- OH-terminated amorphous SiO₂ (4.1 OH nm⁻²), bis(N,N'-diisopropylacetamidinato)cobalt adsorbed on a full inhibitor layer of (dimethylamino)trimethylsilane (bound by SiMe3(NMe2) + H* → SiC3H9* + C2H7N; 2.8 per nm²), less one molecule per cell,, 1.45 nm² cell: transition-state theory on rev-vdW-DF2//r2SCAN+rVV10 (remark: not checked against measurements; one patch of a glass that a learned potential made; the slab has a lower form; with estimated vibrations) decadic logarithm of the molecular desorption rate constant in s⁻¹ at 150 °C 12.3
- clean TiN(100) surface, (ethylcyclopentadienyl)(pyrrolyl)ruthenium adsorbed on a full inhibitor layer of acetic acid (bound by AcOH → C2H3O2* + ½ H2; 5.6 per nm²), 1.78 nm² cell: transition-state theory on optB88-vdW//r2SCAN+rVV10 (remark: not checked against measurements; its electronic state is in doubt; with estimated vibrations) decadic logarithm of the molecular desorption rate constant in s⁻¹ at 150 °C 10.6, decadic logarithm of the molecular desorption rate constant in s⁻¹ at 250 °C 12.0, decadic logarithm of the molecular desorption rate constant in s⁻¹ at 350 °C 13.0